Computed values

At the r²SCAN+U level, Co2LiP3O10 (P2_1/m) shows a nearest neighbours (P–O) of 1.50 Å, a nearest neighbours (Li–O) of 1.98 Å and a nearest neighbours (Co–O) of 2.06 Å.
At the r2SCAN meta-GGA level, Pt6RhZr (P4/mmm) shows a states at the Fermi level of 0.88 per eV per atom.
According to r2SCAN meta-GGA, Y2Pd2O7 (Fd-3m) has a mean Bader charge (Y) of 2.27 e, a mean Bader charge (Pd) of 1.53 e and a mean Bader charge (O) of -1.08 e.
According to r2SCAN meta-GGA, Rh3Pu (Pm-3m) has a mean Bader basin volume (Pu) of 16.4 Å³ and a mean Bader basin volume (Rh) of 16.2 Å³.
At the r²SCAN+rVV10 level, ZrS2IBr (P-1) shows a volume of 28.5 Å³/atom.
According to r2SCAN meta-GGA, GaCoSc2 (Fm-3m) has a nearest neighbours (Sc–Co) of 2.83 Å and a nearest neighbours (Sc–Ga) of 2.83 Å.
At the r2SCAN meta-GGA level, Nb2GeSiSb2 (P-4m2) shows an absorption of a small sphere in water (400 to 700 nm) of 5.7 μm²/μm³ and an absorption of a small sphere in water (700 to 1350 nm) of 2.6 μm²/μm³.
At the r2SCAN meta-GGA level, Ga2Cu4Sr3 (C2/m) shows an elastic constant (C44) of 34.6 GPa, an elastic constant (C55) of 18.6 GPa, an elastic constant (C66) of 18.1 GPa, an elastic constant (C15) of -13.1 GPa, an elastic constant (C25) of 5.9 GPa and an elastic constant (C35) of 6.1 GPa.
According to r²SCAN+rVV10, ScSe2I2 (P-1) has an electrons per atom (filled shells, Sc 3d) of 1.7, an electrons per atom (filled shells, Se 4p) of 4.1, a band centre from the valence band top (filled shells, Se 4p) of -2.91 eV, an electrons per atom (filled shells, I 5p) of 5.4 and a band centre from the valence band top (filled shells, I 5p) of -1.64 eV.
At the r2SCAN meta-GGA level, ZnF2 (Pa-3) shows an elastic constant (C11) of 192 GPa, an elastic constant (C12) of 102 GPa and an elastic constant (C44) of 51.3 GPa.
At the r2SCAN meta-GGA level, Al5Co2Sr (Immm) shows a nearest neighbours (Co–Al) of 2.25 Å and a nearest neighbours (Sr–Co) of 3.37 Å.
At the r2SCAN meta-GGA level, CaNiIO6 (P312) shows a mean Bader charge (Ca) of 1.69 e, a mean Bader charge (Ni) of 1.48 e, a mean Bader charge (I) of 3.62 e and a mean Bader charge (O) of -1.13 e.
According to r²SCAN+rVV10 shifted to the HSE06 gap, AgTe (Pnma) has a refractive index at long wavelengths of 4.27, an electronic permittivity of 18.2, a refractive index at 589 nm of 4.14, a birefringence at long wavelengths of 1.262, a birefringence at 589 nm of 0.332 and an onset of direct absorption at 1 per μm of 0.95 eV.
At the r2SCAN meta-GGA level, Ba3Au2In4 (C2/m) shows a bulk modulus of 37 GPa.
According to r2SCAN meta-GGA, TlKTeF6 (P-31c) has an energy above hull of 113 meV/atom, a cohesive energy of 3.47 eV/atom, a density of 4.35 g/cm³ and a formation energy with spin-orbit coupling of -2.277 eV/atom.
At the r2SCAN meta-GGA level, Ni2ScB2C (I4/mmm) shows an energy of formation of -0.54 eV/atom.